First-principles data

## AsF5 in I4/m
PBE+D3(BJ) results
density: 3.429 g/cc
average nearest-neighbor distance ⟨d_NN⟩: 1.762 Å
lattice parameter c: 3.856 Å
average distance from the As site to its 6 nearest neighbors: 1.795 Å

## ordered Cd₀.₅Mg₀.₅Te in P3m1
PBE results
density: 4.600 g/cc
average nearest-neighbor distance ⟨d_NN⟩: 2.833 Å
a-axis length: 4.643 Å
lattice parameter c: 7.577 Å
average distance from the Mg site to its 4 nearest neighbors: 2.824 Å

## ordered ScTe₀.₅Se₀.₅ in P3m1
PBE+D3(BJ) results
density: 5.159 g/cc
average nearest-neighbor distance ⟨d_NN⟩: 2.769 Å
a-axis length: 3.844 Å
lattice parameter c: 22.37 Å
mean first-shell distance ⟨R⟩ for the Sc site: 2.800 Å

## HfTiCO in R3m
PBEsol results
density: 9.676 g/cc
average nearest-neighbor distance ⟨d_NN⟩: 2.176 Å
a-axis length: 3.130 Å
lattice parameter c: 15.44 Å
average distance from the O site to its 6 nearest neighbors: 2.283 Å

## antifluorite Li₂Te, +1.5% uniaxial deformation along [001]
PBE results
density: 3.373 g/cc
average nearest-neighbor distance ⟨d_NN⟩: 2.828 Å
minimum first-shell distance around Li: 2.828 Å
distance from lithium to the furthest atom in its first coordination sphere: 2.828 Å
mean ε_trans: -0.369 %
observed: unstrained Li2Te (fluorite, Fm-3m): density 3.39 g/cm³ (X-ray)

## WSeS in P-3m1
PBE+D3(BJ) results
density: 8.776 g/cc
average nearest-neighbor distance ⟨d_NN⟩: 2.472 Å
a-axis length: 3.214 Å
lattice parameter c: 24.94 Å
average distance from the W site to its 6 nearest neighbors: 2.473 Å

## ordered Ta₀.₅Nb₀.₅P in P3m1
PBE results
density: 7.123 g/cc
average nearest-neighbor distance ⟨d_NN⟩: 2.418 Å
a-axis length: 3.426 Å
lattice parameter c: 23.10 Å
average distance from the P site to its 4 nearest neighbors: 2.436 Å

## ordered VMoS₀.₅Se₃.₅ in P3m1
rev-vdW-DF2 results
density: 6.109 g/cc
average nearest-neighbor distance ⟨d_NN⟩: 2.492 Å
a-axis length: 3.293 Å
lattice parameter c: 25.43 Å
average distance from the V site to its 6 nearest neighbors: 2.461 Å

## FeNbO4 in Cmcm
PBEsol results
density: 4.604 g/cc
average nearest-neighbor distance ⟨d_NN⟩: 1.859 Å
a-axis length: 5.790 Å
unit cell dimension b: 8.639 Å
lattice parameter c: 6.136 Å
average distance from the Nb site to its 4 nearest neighbors: 1.854 Å

## ZnHfO3 in R3c
PBEsol results
density: 8.427 g/cc
average nearest-neighbor distance ⟨d_NN⟩: 2.001 Å
a-axis length: 5.277 Å
average distance from the Hf site to its 6 nearest neighbors: 2.086 Å

## SrTeO₃ in P2₁/m
PBEsol results
remark: doubtful
density: 5.427 g/cc
lattice parameter c: 6.827 Å
observed: SrTeO3 (phase not stated): density 4.82 g/cm³

## HfZr3S8 in Pm
PBEsol results
density: 4.998 g/cc
average nearest-neighbor distance ⟨d_NN⟩: 2.548 Å
a-axis length: 6.499 Å
unit cell dimension b: 3.744 Å
lattice parameter c: 9.676 Å
∠(a, c) of the conventional cell: 90.03 °

## CuCo in Pm-3m
PBEsol results
density: 9.359 g/cc
average nearest-neighbor distance ⟨d_NN⟩: 2.417 Å
a-axis length: 2.791 Å
average distance from the Co site to its 8 nearest neighbors: 2.417 Å

## CuAl3 in R-3m
PBEsol results
density: 4.051 g/cc
average nearest-neighbor distance ⟨d_NN⟩: 2.632 Å
a-axis length: 2.807 Å
lattice parameter c: 26.05 Å
average distance from the Cu site to its 6 nearest neighbors: 2.573 Å

## TaGeC₂ in P3m1, P3m1 ordering, 12% unlike pairs
LDA results
density: 9.120 g/cc
average nearest-neighbor distance ⟨d_NN⟩: 2.000 Å
a-axis length: 3.262 Å
lattice parameter c: 21.94 Å

## LaTaO4 in P-4m2
LDA results
density: 8.845 g/cc
average nearest-neighbor distance ⟨d_NN⟩: 2.151 Å
a-axis length: 3.581 Å
lattice parameter c: 5.619 Å
average distance from the La site to its 8 nearest neighbors: 2.430 Å

## CoGe in F-43m
PBEsol results
density: 6.215 g/cc
average nearest-neighbor distance ⟨d_NN⟩: 2.252 Å
a-axis length: 5.200 Å
minimum distance from Co to any other atom: 2.252 Å
observed: CoGe (Ni3Sn4 type, C2/m): density 8.24 g/cm³ (pycnometric)

## BiAuCl₄ in Cmmm
r2SCAN+D3(BJ) results
density: 5.317 g/cc
average nearest-neighbor distance ⟨d_NN⟩: 2.673 Å
a-axis length: 8.781 Å
unit cell dimension b: 9.752 Å
lattice parameter c: 3.996 Å
mean first-shell distance ⟨R⟩ for the Cl site: 2.685 Å

## ZnO in P4/nmm
PBE+D3(BJ) results
density: 5.024 g/cc
average nearest-neighbor distance ⟨d_NN⟩: 2.010 Å
a-axis length: 3.976 Å
lattice parameter c: 3.402 Å
average distance from the Zn site to its 4 nearest neighbors: 2.010 Å
observed: ZnO (zincite, P63mc): density 5.6 g/cm³ (synthetic)

## Ga₆PAs₅ in Cm
r2SCAN results
density: 5.111 g/cc
average nearest-neighbor distance ⟨d_NN⟩: 2.423 Å
a-axis length: 17.33 Å
unit cell dimension b: 3.984 Å
lattice parameter c: 7.969 Å
∠(a, c) of the conventional cell: 103.3 °

## ordered TiS₁.₅Se₀.₅ in P3m1
PBE+D3(BJ) results
density: 3.903 g/cc
average nearest-neighbor distance ⟨d_NN⟩: 2.430 Å
a-axis length: 3.386 Å
lattice parameter c: 11.61 Å
average distance from the Ti site to its 6 nearest neighbors: 2.444 Å

## ordered Ga₀.₅Al₀.₅N in P3m1, P3m1 ordering, 38% unlike pairs
PBEsol results
density: 4.740 g/cc
average nearest-neighbor distance ⟨d_NN⟩: 1.910 Å
a-axis length: 3.147 Å
lattice parameter c: 20.38 Å

## BAl₇N₈ in P3m1
PBEsol results
density: 3.257 g/cc
average nearest-neighbor distance ⟨d_NN⟩: 1.825 Å
a-axis length: 3.057 Å
lattice parameter c: 19.64 Å
average distance from the B site to its 4 nearest neighbors: 1.755 Å

## VBiCs₄Cl₁₂ in P-3m1
PBE results
density: 3.247 g/cc
average nearest-neighbor distance ⟨d_NN⟩: 2.742 Å
a-axis length: 7.532 Å
lattice parameter c: 12.67 Å
average distance from the V site to its 6 nearest neighbors: 2.299 Å